PBE+D3(BJ) predicts that lithium aluminum iodide (P2_1/m) has a density of 4.079 g/cm³ and a mean distance to the nearest neighbour of 2.574 Å.
PBE+D3(BJ) predicts that lithium molybdenum sulfide (LiMo3S6) (P-3m1) has a volume of 15.9 Å³ per atom.